Calculated properties

amorphous InGaZnO4, Ga atom (bonded to 4 O; to 5 O without the defect; 2.51 Å from the defect) at an O vacancy (charge 0; the missing O was bonded to 3 In and 1 Ga; nearest metals In at 1.5 Å, In at 2.1 Å, Ga at 2.5 Å, In at 2.8 Å and Ga at 3.5 Å) / r2SCAN meta-GGA (remark: such values missed their lab check; a learned potential made the glass) / C_Q(⁷¹Ga): 9.9 MHz / electric field gradient asymmetry parameter: 0.78